Simulation summary

W8Hg in I4/mmm, +3.6% uniaxial strain along [001], other dimensions held by DFT (r2SCAN) -> lowest optical phonon at the zone centre (negative if imaginary) 45.70 cm⁻¹
Sr2RuAlO6 in Fm-3m, +1.5% biaxial strain in the (001) plane, other dimensions held by DFT (r2SCAN) (remark: not the ground state) -> lowest optical phonon at the zone centre (negative if imaginary) -37.32 cm⁻¹
ScCo2ZnGe2 in P-3m1 by MACE-MPA-0 (machine-learned potential) -> lowest optical phonon at the zone centre (negative if imaginary) 122.2 cm⁻¹
Ti3Pd5 in P4/mmm, +1.6% biaxial strain in the (110) plane by DFT-PBEsol -> lowest optical phonon at the zone centre (negative if imaginary) 62.03 cm⁻¹
InB3P2Sb2 in P3m1 by hybrid DFT (HSE06) -> lowest optical phonon at the zone centre (negative if imaginary) 56.31 cm⁻¹
W2Cu in P-3m1 by DFT-PBEsol -> lowest optical phonon at the zone centre (negative if imaginary) 67.90 cm⁻¹
PbBiVO5 in P-1, at 7.5 GPa by DFT (r2SCAN) -> lowest optical phonon at the zone centre (negative if imaginary) 50.77 cm⁻¹, mean electronic relative permittivity 5.514, long-wavelength refractive index (mean over directions) 2.348
ZrPt in Pmma by PET-OMat-S (machine-learned potential) -> lowest optical phonon at the zone centre (negative if imaginary) 64.62 cm⁻¹
ScCu4Cd in F-43m, +2.4% biaxial strain in the (110) plane by PET-MAD-S 1.6 (machine-learned potential) -> lowest optical phonon at the zone centre (negative if imaginary) 110.7 cm⁻¹
W2NiAl3 in R-3m, -3% uniaxial strain along [0001] by DFT-PBEsol -> lowest optical phonon at the zone centre (negative if imaginary) 118.8 cm⁻¹
ScAgGa in P-6m2, +1.5% uniaxial strain along [1-100], other dimensions held by HISS -> lowest optical phonon at the zone centre (negative if imaginary) 96.06 cm⁻¹
hafnium monosulfide (HfS) in P6_3/mmc, on the lattice of TiS by hybrid DFT (HSE06) -> lowest optical phonon at the zone centre (negative if imaginary) 171.6 cm⁻¹